Simulation summary

DFT (r2SCAN) predicts that Mg-substituted ZnO in the layered hexagonal phase, kept flat, with Mg at 50% cation-site occupancy (epitaxially strained to the (0001) plane of the wurtzite phase at -3% biaxial strain, single Zn24Mg24O48 SQS) (remark: not checked against measurements) has an energy relative to the wurtzite film of 364.2 meV per formula unit. DFT (r2SCAN) gives Fd-3m Ge_(1−x)N_x with x = 0.781% (3.4×10²⁰ substitutional N atoms per cm³) (periodically repeated neutral dopants, lattice constants fixed at the undoped r2SCAN values, no SOC, L-point conduction band edge) (remark: not checked against measurements) a shift with doping of the lowest-lying state of the split conduction band minimum (CBM) of -0.032 eV, a spectral weight (split conduction band edge, lowest level) of 80 %, an E(2nd-lowest split CBM level, doped) − E_CBM(undoped) of 0.233 eV and a spectral weight of the first excited sublevel of the split conduction band minimum (CBM) of 8 %. optB86b-vdW on r²SCAN geometries gives the Ge(i) defect in Ti2N (dititanium nitride) (space group P42/mnm) (remark: not checked against measurements; a lower, disordered structure isn't counted; it pushes an atom of N off its site) a solution energy of Ge relative to bulk Ge of 3.29 eV. harmonic transition-state theory on r²SCAN+rVV10//rev-vdW-DF2 gives the conversion of ZnBr* + H* to Zn* + HBr* over the tungsten (110) surface (remark: the same calculation in rev-vdW-DF2 missed its lab check on barriers; a lower path, on which other bonds change too, may exist; no saddle, and the path may rise further) a common logarithm of the rate constant of the forward reaction in s⁻¹ per site, at 200 °C and unit coverages of -10.4, a common logarithm of the rate constant of the forward reaction in s⁻¹ per site, at 300 °C and unit coverages of -6.0, a common logarithm of the rate constant of the forward reaction in s⁻¹ per site, at 400 °C and unit coverages of -3.0 and a log10 of the reverse rate constant in s⁻¹ at 300 °C, per site at unit coverages of 12.3. RPBE on r²SCAN geometries gives interstitial Ru in Ti5Si3 (space group P63/mcm) (remark: not checked against measurements) a solution energy of Ru relative to bulk Ru of 1.11 eV. r²SCAN + Boltzmann transport with a constant relaxation time gives KCu4Sb2 (space group R-3m) (geometry optimized at the r²SCAN level) (remark: this method missed its lab check on Hall coefficients for a constant mean free path; the mean Hall coefficient's sign depends on the scattering that is assumed; so anisotropic that a polycrystal's value can lie far from the mean; numerically unsure, as it hardly conducts in one direction) an ordinary Hall coefficient for B ∥ a and ω_cτ ≪ 1 at 295 K (R_H < 0 for electrons) of -5.72 ×10⁻¹⁰ m³/C, an ordinary Hall coefficient R_0 in the low-field limit (T = 295 K, H ∥ c, negative for electrons) of 4.34 ×10⁻¹⁰ m³/C and an ordinary ⟨R_H⟩ (295 K, B → 0, orientation average) of -2.37 ×10⁻¹⁰ m³/C. HSE06 on r²SCAN geometries gives 3C-SiC (F-43m) with Bi on 3.7% of the Si sites (1.8×10²¹ cm⁻³) (periodic array of neutral dopants, at the undoped r2SCAN lattice, no spin-orbit coupling) (remark: not checked against measurements) an ε_F − ε_c for the undoped host with a jellium background at matched electron concentration of 0.745 eV. ωB97M-V/SMD//B3LYP-D4 predicts that Si–O bond cleavage in Si(OH)3-OZr(OH)3 (zirconium silicate cluster model) by HF in aqueous solution (plus 3 explicit H2O, etchant conc. 1 M, proceeding associatively) (remark: this method missed its lab check; includes the metal's uptake of water; the metal may hold too few waters; forms with a further bridge, which can be much lower, were left out) has an electronic energy of the reactant complex relative to the isolated reactants of -130.2 kJ/mol, a TS1 electronic energy relative to infinitely separated reactants (Si-F bond forming, H transferring) of -72.9 kJ/mol, an electronic energy ΔE of the addition intermediate referenced to the free reactants of -121.3 kJ/mol, an electronic energy change from the isolated reactants to transition state 2 (Si-O bond dissociation) of -89.0 kJ/mol and a ΔE_elec of the product complex vs. separated reactants of -107.9 kJ/mol. r²SCAN+rVV10 predicts that t-phase (P42/nmc) ZrO2 with Ge dopants on 6.25% of cation sites and non-charge-compensating vacancies on 3.12% of O sites (0 GPa, Zr30Ge2O62 quasirandom supercell, single configuration) (remark: not checked against measurements) has a bulk modulus K (VRH) of 177 GPa and a G_H of 43 GPa. DFT (r2SCAN) predicts that the Pd(Si) defect in alpha-quartz silica (spin magnetic moments of 1 and 0 μB in charge states -1 and -2, respectively, metastable in charge state -1) (remark: a lower state was found; such values missed their lab check) has an E_rel (q = -1, from the q = -2 geometry) of 1.11 eV, a mean number of phonons emitted (Huang–Rhys factor) on relaxing in charge state -1 from the charge -2 geometry of 43, an effective vibrational energy ħΩ of the charge -1 state along the -1/-2 configuration coordinate of 19 meV, an E_rel (q = -2, from the q = -1 geometry) of 1.14 eV, a mean number of phonons emitted (Huang–Rhys factor) on relaxing in charge state -2 from the charge -1 geometry of 36 and an effective vibrational energy ħΩ of the charge -2 state along the -1/-2 configuration coordinate of 25 meV. DFT-PBEsol predicts that the B step (close-packed, with a triangular microfacet) on the (111) surface of CoSi2 (fluorite structure, unreconstructed, terrace ending in a whole Si-Co-Si layer, one layer high, from the vicinal (221) surface with terraces 10.8 Å wide, second lowest-energy edge termination in PBEsol at midway chemical potentials, whose least coordinated atom is Si with 4 neighbours, with 1 more Si atom per period than the crystal and its terraces would have, for the Si atom with 4 neighbours within 2.76 Å) has an outward relaxation perpendicular to the vicinal surface relative to the bulk-terminated position of 0.03 Å and a mean bond-length relaxation (d − d_bulk)/d_bulk of -1.5 %. DFT (r2SCAN) predicts that an O atom (bonded to 1 In, 1 Ga and 1 Zn; 3.52 Å from the defect) at an O vacancy (charge +2; the missing O was bonded to 2 In, 1 Ga and 1 Zn; nearest metals Ga at 2.2 Å, In at 2.3 Å, In at 2.6 Å, Zn at 3.7 Å and Zn at 3.7 Å) in InGaZnO4 in a low-density amorphous state at 5.53 g/cm³ (remark: not checked against measurements; a learned potential made the glass; includes a lasting rearrangement of the glass; without the cell's charged background, about 0.2 eV higher per unit of positive charge; with the core hole its sign may differ) has an initial-state oxygen 1s core-electron binding energy minus its mean value in the film without defects of 0.00 eV and a ΔE_B(O 1s, initial state) with respect to the same site in the defect-free cell of 0.25 eV.